First-principles data

Formula; Space group; Case; Functional; Remark; Result
monoclinic HfO2; #14; W-O pair (W_Hf–O_i), charge -1, spin 1/2, about C1 symmetry, nucleus: O with 1 W at 2.05 Å, 2 Hf at 2.06 to 2.09 Å and 1 O at 2.33 Å, 2.05 Å from the atom with the most spin; PBEsol on HSE06 geometries; the sign means little, as η is near 1; ¹⁷O quadrupole coupling constant 3.30 MHz
reaction Ti(CH3)2(Cp)* → Ti(CH3)2* + (Cp)* on Si/Ti-terminated Ti5Si3(0001); -; -; optB88-vdW//rev-vdW-DF2; "the same calculation in rev-vdW-DF2 missed its lab check; the program warned about an electronic state; the saddle has no imaginary mode on a rigid slab; the barrier may be far too high, as the path may not begin at the reactant's lowest pose; an earlier saddle may be higher"; activation barrier relative to the adsorbed reactant 0.63 eV
amorphous SiO2 with 4.1 OH per nm²; -; "Ge atom (in GeI2; bonded to 2 I, and to 2 O of the surface) of the adsorbed product of the step O-H* + O-GeI3* → (O)2GeI2* + HI (earlier: GeI4 binds at O-H and loses I as HI), coverage 0.69 per nm²"; HSE06 ΔSCF on r2SCAN+rVV10 geometries; "not checked against measurements; one small patch, and a learned potential made the glass; the surface is metastable, as it has a lower form; a 3p hole stands in for the 3d one; the product may have lower forms"; Ge 3d5/2 binding energy shift relative to Ge bonded to 4 I in gas-phase GeI4 0.26 eV
MgO; #225; interstitial O, total magnetization (μB): 1 for q = +1, 0 for q = 0; r2SCAN; such energies were too low in their lab check; "vertical emission energy for radiative electron capture at charge state +1 4.66 eV; vertical photoionisation energy for hole release from charge state +1 1.04 eV"
4H-SiC; -; As-Mg pair (As_Si–Mg_Si), 4H polytype, charge 0, spin 1/2, on the quasi-cubic site of Si and the quasi-cubic site of Si, about C1 symmetry, nucleus: As with 4 C at 1.86 to 1.93 Å, part of the defect, 5.01 Å from the atom with the most spin; PBEsol on HSE06 geometries; -; "C_Q(⁷⁵As) -38.2 MHz; spin-up minus spin-down electron count in the atom's Voronoi cell 0.002 electrons"
3C-GaP; -; S-vacancy pair (S_P–V_Ga), charge -1, spin 1/2, about Cs symmetry, nucleus: Ga with 4 P at 2.33 to 2.38 Å, 2.33 Å from the atom with the most spin, mean of 2 alike; r2SCAN on HSE06 geometries; "the isotropic part lacks core polarization; in a test radical the isotropic part was over 25% off the all-electron value"; "A_iso(⁶⁹Ga) -36.0 MHz; axial hyperfine coupling constant b of ⁶⁹Ga (with A∥ = a + 2b) 1.12 MHz"
AlN(0001) slab with three F adatoms per four first-layer Al atoms; -; "Cl atom (bonded to Al, and to Al of the surface; Cl-Al 2.56 Å, Cl-surface Al 2.21 Å) of intact adsorbed AlCl3, adsorbed at a surface density of 1.00 × 10¹⁴ per cm²"; r2SCAN ΔSCF on r2SCAN+rVV10 geometries; "not checked against measurements; the slab has an unscreened polarization field; partly dissociated, with a bond stretched by over 18%; at best metastable, as a reacted form is lower; a bond of the surface opens"; "Cl 2p3/2 binding energy shift relative to Cl bonded to Al in gas-phase AlCl3 -1.13 eV; initial-state component of the Cl 2p3/2 binding energy shift with respect to Cl bound to Al in gaseous AlCl3 0.32 eV; screening contribution to the Cl 2p3/2 binding energy shift with respect to Cl bound to Al in gaseous AlCl3 -1.45 eV"
gaseous CrH2; -; name: chromium dihydride; binary-encounter-Bethe (BEB) theory on Hartree-Fock orbitals with an ωB97M-V threshold; "not checked against measurements; its ionization threshold is unsure"; "total electron-impact ionization cross section at 10 eV 0.124 Å²; total electron-impact ionization cross section at 12 eV 0.678 Å²; total electron-impact ionization cross section at 15 eV 1.61 Å²"
hydroxylated α-Al2O3(0001), with 15.3 bridging OH per nm²; -; band of the symmetric Si-C stretch of CH3 bonded to Si (one mode per cell) at the reacting site after the step O-H* + O-SiMe2(NMe2)* → (O)2SiMe2* + HNMe2 (earlier: SiMe2(NMe2)2 binds at O-H and loses NMe2 as HNMe2), 1.4 nm² cell; PBEsol; "not checked against measurements; the product may have lower forms"; per-cell infrared absorption intensity for light polarized normal to the surface 0.0 km/mol
reaction MoCp2Cl2* → Mo(cyclo[CCHCHCHCH])CpCl2* + H* on Mo(110) precovered with 3.4 C2H5 per nm²; -; slab area 1.75 × 10⁻¹⁴ cm² per cell; r2SCAN+rVV10//rev-vdW-DF2; "the same calculation in rev-vdW-DF2 missed its lab check on clean surfaces' barriers; any barrier to entering the layer is left out; further bonds break past the saddle"; transition-state energy referenced to the vapour-phase reactant -2.58 eV
hydroxylated hexagonal La2O3(0001) (10.0 OH/nm²); -; "Cl atom (in Cl5Si2; bonded to Si) of the adsorbed product of the step O-H* + Si2Cl6 → O-Si(SiCl3)Cl2* + HCl (SiCl3 = trichlorosilyl), adsorbed at a surface density of 0.83 × 10¹⁴ per cm²"; PBEsol ΔSCF on r2SCAN+rVV10 geometries; "not checked against measurements; one of several forms of this termination; the surface is metastable, as it has a lower form; the product may have lower forms; a little less sure, as it converged slowly"; Cl 2p3/2 binding energy shift relative to Cl bonded to Si in gas-phase Si2Cl6 -4.50 eV
ZrSiO4; I41/amd; interstitial Ru; r2SCAN with HSE06 band edges; "a lower state may be missing; less sure for a partly filled d or f shell; an unsure finite-size correction; the carriers may be the host's own; a charge may not be stable; the host's gap may be too narrow"; "charge-state transition level (4+/5+) referenced to the VBM 0.37 eV; charge-state transition level (4+/5+) under the CBM 6.08 eV"